Simulation summary

When Mg3CdTe4 (P-43m) is calculated with GGA-PBEsol, the lowest zone-center optical phonon frequency (negative if imaginary) is 39.31 1/cm, the directionally averaged lattice thermal conductivity κ$_L$ at 300 K is 5.593 W/m·K and the average lattice thermal conductivity of the isotopically pure crystal at 300 K is 5.698 W/m·K.
We ran GGA-PBEsol on Li$_2$SrCaAs$_2$ (P$\bar{3}$m1) (remark: without LO-TO splitting) and found that its maximum zone-center phonon frequency (no LO-TO splitting) is 416 1/cm.